DFT results

According to PET-OMat-S (machine-learned potential), HgInGaSe4 (C2) has an energy of mixing ΔE_mix (reference states: HgIn2Se4 and HgGa2Se4, both in space group I-4) of -1.107 meV/atom.

At the DFT (LDA) level, monoclinic ordered HgIn1.5Ga0.5Se4 (No. 5) (remark: doubtful: it includes the strain energy of another functional's geometry) shows an energy of mixing ΔE_mix (reference states: HgIn2Se4 and HgGa2Se4, both in space group I-4) of 3.428 meV/atom.